1. CoIr2Zn (space group P-6m2, No. 187), (0001) surface plane, slab: large: DFT-r2SCAN adsorption energy of N by r2SCAN -0.29 eV, adsorption energy of O by r2SCAN 0.24 eV, adsorption energy of N less that of O by r2SCAN -0.53 eV
2. Ir2TaMo3N3 (space group P63mc, No. 186), (0001) surface plane, slab: large: DFT-r2SCAN adsorption energy of N by r2SCAN -0.19 eV, adsorption energy of O by r2SCAN 0.89 eV, adsorption energy of N less that of O by r2SCAN -1.09 eV
3. Ta5N6 (space group P63/mcm, No. 193): DFT-r2SCAN (remark: −1.90 eV on another face) adsorption energy of N by r2SCAN -1.37 eV
4. UHf3C4 (space group C2/m, No. 12), (001) surface plane: DFT-r2SCAN adsorption energy of N by r2SCAN -1.15 eV